First-principles data

- Zn2GeSi2O8 (C2/m): RS-DDH calculated widest gap near the Fermi level 5.943 eV, calculated gap between filled and empty levels 5.943 eV
- Al5As4Sb (Imm2), neutral Li interstitial, 30-atom cell: r2SCAN meta-GGA calculated widest gap near the Fermi level 1.145 eV, calculated gap between filled and empty levels 0.000 eV
- Ac3O4I (P4/mmm), Te substituting for I, 1 in 4: HSE06 hybrid DFT calculated widest gap near the Fermi level 3.324 eV, calculated gap between filled and empty levels 0.000 eV, net spin moment of the cell 1 μB, largest spin moment on one atom 0.702 μB
- InSr2KBr6 (R3): HSE06 hybrid DFT calculated widest gap near the Fermi level 4.454 eV, calculated gap between filled and empty levels 4.454 eV
- Pb8S3SeTe4 (R-3m), neutral Pb vacancy (next to 3 S and 3 Te), 32-atom cell: HSE06 hybrid DFT calculated widest gap near the Fermi level 1.103 eV, calculated gap between filled and empty levels 0.000 eV
- majindeite (Mo3Mg2O8): DFT (PBEsol) (remark: doubtful: a label or description may not fit the structure that was computed) calculated widest gap near the Fermi level 0.825 eV, calculated gap between filled and empty levels 0.825 eV
- CdHg2S3 (I-4m2), neutral Hg vacancy, 30-atom cell: HSE06 hybrid DFT (remark: doubtful: the moment doesn't fit the electron count, so bands are partly filled on this k-mesh) calculated widest gap near the Fermi level 0.973 eV, calculated gap between filled and empty levels 0.000 eV, net spin moment of the cell 1.25 μB, largest spin moment on one atom 0.148 μB
- SnCd2Br6 (C2/m), Hg substitutional on Cd, 1 in 8: PBE0 calculated widest gap near the Fermi level 3.247 eV, calculated gap between filled and empty levels 3.247 eV
- SnCdCs2Cl6 (Fm-3m): HSE06 hybrid DFT calculated widest gap near the Fermi level 2.645 eV, calculated gap between filled and empty levels 2.645 eV
- Al7InP2As6 (Pm): RS-DDH calculated widest gap near the Fermi level 2.120 eV, calculated gap between filled and empty levels 2.120 eV
- MgAs2O6 (P-31m), neutral O vacancy, 27-atom cell: HSEsol calculated widest gap near the Fermi level 2.889 eV, calculated gap between filled and empty levels 2.889 eV
- BaAs2O6 (C2/c), P substituting for As (6-fold site), 1 in 8: HSE06 hybrid DFT calculated widest gap near the Fermi level 5.115 eV, calculated gap between filled and empty levels 5.115 eV
- zinc-blende ZnO, Ru substitutional on Zn, 1 in 16: AK13 (remark: doubtful: the run may have ended in a false, metastable or unconverged electronic or spin state) calculated widest gap near the Fermi level 0.695 eV, calculated gap between filled and empty levels 0.000 eV; vs experiment: undoped ZnO (zinc blende, F-43m): band gap 3.27 eV
- stannite copper cadmium tin sulfide, Bi substitutional on Cu, 1 in 8: HSE06 hybrid DFT calculated widest gap near the Fermi level 0.828 eV, calculated gap between filled and empty levels 0.828 eV; vs experiment: undoped Cu2CdSnS4 (tetragonal, I-42m): band gap 1.38 eV
- RbTlS (C2/m), neutral Tl-on-S antisite, 36-atom cell: HSE06 hybrid DFT calculated widest gap near the Fermi level 0.552 eV, calculated gap between filled and empty levels 0.420 eV, net spin moment of the cell 3 μB, largest spin moment on one atom 0.576 μB
- LuBiO3 (Pnma), Sb substituting for Bi, 25% Sb: DFT (PBEsol) calculated widest gap near the Fermi level 2.730 eV, calculated gap between filled and empty levels 2.730 eV